First-principles data

Within derived from HSE06, and from the study of self-trapping (r2SCAN, with the carrier's self-interaction removed), with any spin-orbit correction, orthorhombic BeSiN2 (space group Pna21) is found to have a calculated band gap, with any spin-orbit shift, less the depth of the self-trapped electron's level of 4.27 eV. Fe<sub>3</sub>Zn (space group Fm-3m, cubic) was studied in r2SCAN, where its shear modulus equals 53 GPa and its Young's modulus equals 143 GPa. silver diphosphide (space group P2<sub>1</sub>/c, monoclinic) was studied in r2SCAN, where its formation energy equals 0.0 eV/atom. As measured, it has a formation enthalpy of -43.3 kJ/mol (298.15 K). Within r2SCAN, BaCa<sub>7</sub>Zr<sub>12</sub>O<sub>32</sub> (space group Cm, monoclinic) is found to have a bulk modulus of 118 GPa. The (10-10) surface of hcp Cd (space group P63/mmc) was studied in r2SCAN+rVV10, where its surface energy equals 0.8 J/m2. When Cd (phase not stated) is measured, the mean surface energy is 0.675 J/m² (563 to 573 K). Within a hydrogen-like model (on r2SCAN's band mass), a magnesium interstitial defect in YSc<sub>3</sub>O<sub>6</sub> (space group P2<sub>1</sub>/m, monoclinic) (remark: a hydrogen-like estimate) is found to have a defect's donor level, below the conduction-band bottom of 0.04 eV and a defect's deepest level, from the nearer band edge of 0.14 eV. ZrCrGe<sub>2</sub> (space group Pbam, orthorhombic) was studied in r2SCAN, where its bulk modulus equals 111 GPa. pentaniobium trisilicide (102) (space group I4/mcm, tetragonal) was studied in r2SCAN, where its work function equals 4.1 eV.